Calculated properties

Within r²SCAN, Co substituting for Fe (site 2 of 2) in 6H-BaFeO3 (P63/mmc) (1 in 6) is found to have a substitution energy E_sub of 0.9 eV.

Nb substituting for Ti (Nb_Ti) (next to 6 Ge) in hexagonal Ti3SiGe2 (P6_3/mmc, hexagonal) (1 in 18) was studied in PET-OMat-S (machine-learned potential), where its substitution energy E_sub equals 0.5 eV.

Sn substituting for Cu (Sn_Cu) in orthorhombic Ba2CuO3 (Immm, orthorhombic) (1 in 5) was studied in HSE06, where its substitution energy E_sub equals -1.0 eV.

As substituting for In (As_In) in hexagonal YInO3 (P6_3cm, hexagonal) (1 in 6) was studied in GGA-PBEsol, where its substitution energy E_sub equals 1.9 eV.